Simulation summary

Within r²SCAN, rhombohedral Cr3Fe3Ge2 [R32] (lattice parameters set to Cr3Mo3Ge2 values) is found to have a computed band gap of 0.00 eV.

Within HSE03, SnSiO4 [Cc] (+4.5% shear strain between [001] and [010]) is found to have a computed band gap of 4.58 eV.

Within evGW0@r²SCAN, BaCaAg2As2 [P-3m1] (-0.75% uniaxial strain along [11-20]) is found to have a computed band gap of 0.32 eV.

Within PBEsol+DMFT, cubic Cl6NbRb2 [Fm-3m] is found to have a computed band gap of 0.00 eV.

rhombohedral CNTiZr [R3m] was studied in v2-sregTM, where its computed band gap equals 0.00 eV.

monoclinic Ag2CdO4Pb [P2/m] was studied in BEEF-vdW, where its computed band gap equals 0.00 eV.

orthorhombic NiPt3Te4 [Fmmm] (+2% biaxial strain parallel to (001)) was studied in HSE06, where its computed band gap equals 0.00 eV.

Within r²SCAN+D3(BJ), RuO4 [C2/c] (+2% biaxial strain in the (001) plane, other dimensions held) is found to have a computed band gap of 2.62 eV.

Within r²SCAN+rVV10, SnCdSeTe [R3m] (on the lattice of SnGeSeTe) is found to have a computed band gap of 0.00 eV.

monoclinic F8IO2Sb [P21/c] (P = 6 GPa) was studied in HSE06+D3(BJ), where its computed band gap equals 4.96 eV.

orthorhombic Ag2RbSe2Tl [Pmma] was studied in B3PW91, where its computed band gap equals 1.39 eV.

Within HISS, tetragonal AgAl2LiSe4 [I-4] is found to have a computed band gap of 3.66 eV.

Within PBEsol, tetragonal Ce2Pt4Sn3Zn [P-4m2] (-2.25% biaxial strain parallel to (110)) is found to have a computed band gap of 0.00 eV.

Within HSE06, KBiSTe [R3m] (R3m order with 33% unlike pairs) (remark: doubtful: a label or description may not fit the structure that was computed) is found to have a computed band gap of 2.02 eV.

monoclinic AsFS3 [Pc] (lattice parameters set to PS3F values) was studied in r²SCANh, where its computed band gap equals 2.50 eV.

Within HSE06, tetragonal Hg5S2Te3 [I-4m2] (strained +1.12% in shear between [001] and [110]) is found to have a computed band gap of 0.00 eV.

Hg8Se3Te5 [P3m1] was studied in revPBE0 (remark: doubtful: the run may have ended in a false, metastable or unconverged electronic or spin state), where its computed band gap equals 0.40 eV.

Within rev-vdW-DF2, monoclinic Br2CdO2Sn2 [C2/m] is found to have a computed band gap of 1.89 eV.

cubic RhZn7 [Fm-3m] (lattice parameters set to RhPd7 values) was studied in SG4, where its computed band gap equals 0.00 eV.

Sc4GeAsTe2 [P2/m] was studied in r²SCAN, where its computed band gap equals 0.00 eV.

Within HSE06, orthorhombic Ni2Sc7Te2 [Imm2] (+1.5% [100] uniaxial strain) is found to have a computed band gap of 0.00 eV.

triclinic Br2PdS6 [P-1] (-0.5% [001] uniaxial strain) was studied in PBEsol, where its computed band gap equals 0.92 eV.

Within r²SCAN-L, L12 Cu3Pt (+3% strain along the [110] axis, no transverse cell relaxation) is found to have a computed band gap of 0.00 eV. As measured, unstrained Cu3Pt (ordered L1_2, Pm-3m) has a band gap of 0 eV (metallic, no gap).

Within r²SCAN, tetragonal AlMgScTe4 [I-4] (+1% strain along the [110] axis, no transverse cell relaxation) is found to have a computed band gap of 1.64 eV.